Simulation summary

| formula | system | method | remark | core-level Cu 2p3/2 binding energy (from the Fermi level, calibrated to one measured line) [eV] | core-level Cu 2p3/2 binding-energy shift (relative to the substrate's own line) [eV] | initial-state part of the Cu 2p3/2 shift (relative to the substrate's own line) [eV] | final-state (screening) part of the Cu 2p3/2 shift (relative to the substrate's own line) [eV] |
|---|---|---|---|---|---|---|---|
| bare Cu(111) | surface Cu atom (bonded to 9 Cu, and to Si of the adsorbate; level with the adsorbate-free surface's top heavy atom; one of 2 alike) beside reacted Si2Cl6 (split into Cl5Si2 (on Cu) and Cl (on Cu)), coverage 1.14 per nm² | r2SCAN ΔSCF on r2SCAN+rVV10 geometries | its lab check passed, but had no case like this; other products may be lower | 932.93 | 0.13 | 0.13 | 0.00 |